Simulation summary

At the HSE06 level, a substitutional Al impurity at the In site in bixbyite In<sub>2</sub>O<sub>3</sub> (Ia-3, #206) (indium site having 6 oxygen neighbours, mean distance 2.19 Å, excess of spin-up over spin-down worth 1 μB at charge +1 and 0 μB at charge 0, charge 0 relaxed to a metastable form) (remark: such values missed their lab check) shows an energy of the effective phonon mode at charge +1, 1D configuration coordinate for the +1/0 transition of 35 meV, a structural relaxation energy of the q = 0 state from the atomic positions of the q = +1 state of 1.53 eV, a dimensionless Huang–Rhys coupling constant S for the defect relaxing in charge state 0 from its charge +1 geometry of 33 and an energy of the effective phonon mode at charge 0, 1D configuration coordinate for the +1/0 transition of 43 meV.
According to DD-r²SCAN, a Ga vacancy defect in zinc-blende GaAs (total magnetic moment 1 μB for q = -2 and 0 μB for q = -3) (remark: such values missed their lab check) has an energy of the effective phonon mode at charge -2, 1D configuration coordinate for the -2/-3 transition of 11 meV, a structural relaxation energy of the q = -3 state from the atomic positions of the q = -2 state of 0.24 eV, a dimensionless Huang–Rhys coupling constant S for the defect relaxing in charge state -3 from its charge -2 geometry of 17, an energy of the effective phonon mode at charge -3, 1D configuration coordinate for the -2/-3 transition of 14 meV and an emission FWHM at 0 K for electron capture in charge state -2 of 0.16 eV.
At the DD-r²SCAN level, a substitutional B impurity at the Hf site in monoclinic HfO<sub>2</sub> (P2<sub>1</sub>/c, #14) (total magnetic moment 2 μB for q = +1 and 1 μB for q = 0) (remark: it has rearranged away from the named sites; the same atoms are lower as another defect; such values missed their lab check) shows an energy of the effective phonon mode at charge +1, 1D configuration coordinate for the +1/0 transition of 26 meV, a structural relaxation energy of the q = 0 state from the atomic positions of the q = +1 state of 1.40 eV, a dimensionless Huang–Rhys coupling constant S for the defect relaxing in charge state 0 from its charge +1 geometry of 42, an energy of the effective phonon mode at charge 0, 1D configuration coordinate for the +1/0 transition of 29 meV and an emission FWHM at 0 K for electron capture in charge state +1 of 0.55 eV.
At the HSE06 level, a substitutional P impurity at the N site in wurtzite GaN (total magnetic moment 1 μB for q = +1 and 0 μB for q = 0) (remark: such values missed their lab check) shows an energy of the effective phonon mode at charge +1, 1D configuration coordinate for the +1/0 transition of 33 meV, a structural relaxation energy of the q = 0 state from the atomic positions of the q = +1 state of 0.42 eV, a dimensionless Huang–Rhys coupling constant S for the defect relaxing in charge state 0 from its charge +1 geometry of 8.5, an energy of the effective phonon mode at charge 0, 1D configuration coordinate for the +1/0 transition of 40 meV and an emission FWHM at 0 K for electron capture in charge state +1 of 0.38 eV.
At the r2SCAN level, Mn on Si's site in β-Si3N4 (P63/m) (net spin 2 μB at charge +1 and 3 μB at charge 0) (remark: such values missed their lab check) shows an energy of the effective phonon mode at charge +1, 1D configuration coordinate for the +1/0 transition of 59 meV, a structural relaxation energy of the q = 0 state from the atomic positions of the q = +1 state of 0.75 eV, a dimensionless Huang–Rhys coupling constant S for the defect relaxing in charge state 0 from its charge +1 geometry of 10, an energy of the effective phonon mode at charge 0, 1D configuration coordinate for the +1/0 transition of 62 meV and an emission FWHM at 0 K for electron capture in charge state +1 of 0.59 eV.
According to HISS, a P vacancy defect in cubic InP (F-43m, #216) (total magnetic moment 1 μB for q = +2 and 0 μB for q = +1) (remark: one charge is never the lowest (negative U); one vibration describes it poorly; such values missed their lab check) has an energy of the effective phonon mode at charge +2, 1D configuration coordinate for the +2/+1 transition of 7 meV, a dimensionless Huang–Rhys coupling constant S for the defect relaxing in charge state +1 from its charge +2 geometry of 68, an energy of the effective phonon mode at charge +1, 1D configuration coordinate for the +2/+1 transition of 9 meV and an emission FWHM at 0 K for electron capture in charge state +2 of 0.14 eV.
At the HSE06 level, a substitutional Tl atom in diamond cubic Si (total magnetic moment 1 μB for q = 0 and 0 μB for q = -1) (remark: such values missed their lab check) shows an energy of the effective phonon mode at charge 0, 1D configuration coordinate for the 0/-1 transition of 18 meV, a structural relaxation energy of the q = -1 state from the atomic positions of the q = 0 state of 0.14 eV, a dimensionless Huang–Rhys coupling constant S for the defect relaxing in charge state -1 from its charge 0 geometry of 6.6, an energy of the effective phonon mode at charge -1, 1D configuration coordinate for the 0/-1 transition of 21 meV and an emission FWHM at 0 K for electron capture in charge state 0 of 0.13 eV.
At the HSE06 level, H at an interstitial site in alpha-Ge (total magnetic moment 1 μB for q = 0 and 0 μB for q = -1, metastable configuration at q = 0) (remark: one charge is never the lowest (negative U); such values missed their lab check) shows an energy of the effective phonon mode at charge 0, 1D configuration coordinate for the 0/-1 transition of 13 meV, a structural relaxation energy of the q = -1 state from the atomic positions of the q = 0 state of 0.13 eV, a dimensionless Huang–Rhys coupling constant S for the defect relaxing in charge state -1 from its charge 0 geometry of 9.0, an energy of the effective phonon mode at charge -1, 1D configuration coordinate for the 0/-1 transition of 14 meV and an emission FWHM at 0 K for electron capture in charge state 0 of 0.10 eV.